1. carbon interstitial near the heterointerface of an amorphous HfO2 film on amorphous InGaZn4O7, 4.5 Å into the amorphous InGaZn4O7 from interface 2, bonded to 3 O at charge +4, bonded to 1 Ga + 2 O at charge +2: DFT-r2SCAN (remark: one site in one model; a metastable level in HSE06; the glass itself may hold the carrier; includes a wider rearrangement of the stack; the defect moves or rebonds away from this site; not converged with the cell's size; the same calculation in HSE06 missed its lab check) (+3/+2) charge transition level above the VBM of amorphous InGaZn4O7 0.80 eV